At the optB88-vdW//r²SCAN+rVV10 level, the reaction Ru(EtCp)2 → C14H17Ru* + H* (by C-H scission; Ru(EtCp)2 = bis(ethylcyclopentadienyl)ruthenium) at a full inhibitor layer of butanal (bound by butanal → C4H7O* + ½ H2; 4.0 per nm²) on clean W(110) (1.48 nm² cell) (remark: not checked against measurements) shows a transition-state energy (relative to the separated reactants) of 1.53 eV, an activation barrier (from the adsorbed state) of 2.41 eV, a shift of the transition-state energy by the inhibitor (inhibited less uninhibited surface, each at its best site) of 4.65 eV and a reaction energy (from the separated reactants to the adsorbed products) of 0.83 eV.
According to optB88-vdW//r²SCAN+rVV10, the reaction HfCl4 → HfCl3* + Cl* at a full inhibitor layer of (dimethylamino)trimethylsilane (bound by SiMe3(NMe2) → SiC5H14N* + ½ H2; 1.8 per nm²), less one molecule per cell, on clean Pt(111) (1.67 nm² cell) (remark: not checked against measurements; an unconfirmed saddle) has a transition-state energy (relative to the separated reactants) of -1.83 eV, an activation barrier (from the adsorbed state) of 0.38 eV and a shift of the transition-state energy by the inhibitor (inhibited less uninhibited surface, each at its best site) of -0.61 eV.
At the optB88-vdW//r²SCAN+rVV10 level, the reaction N-H* + MoO2Br2 → N-MoO2Br* + HBr at a full inhibitor layer of acetylacetone (enol) (bound by Hacac + NH2* → C5H7O2* + NH3; 3.4 per nm²), less one molecule per cell, on amorphous Si3N4 film surface with NH2 and NH site densities of 4.3 and 4.3 nm⁻², respectively (1.16 nm² cell) (remark: not checked against measurements; from a constrained structure, not a true saddle; its edge-sharing tetrahedra may be unusually reactive; one patch of a glass that a learned potential made; the products lie above the transition state; the slab has a lower form) shows a transition-state energy (relative to the separated reactants) of 0.13 eV and a shift of the transition-state energy by the inhibitor (inhibited less uninhibited surface, each at its best site) of 1.03 eV.
According to HSE06-D3(BJ)//r²SCAN+rVV10, the reaction O-H* + Hf(MeCp)2Me(OMe) → O-Hf(MeCp)2Me* + MeOH (Hf(MeCp)2Me(OMe) = methoxo(methyl)bis(methylcyclopentadienyl)hafnium) on a-Al2O3 (7.2 OH/nm²) (2.22 nm² cell) (remark: r2SCAN+rVV10 missed its lab check on barriers; a lower path may exist; one patch of a glass that a learned potential made; the slab has a lower form) has a transition-state energy (relative to the separated reactants) of -0.82 eV.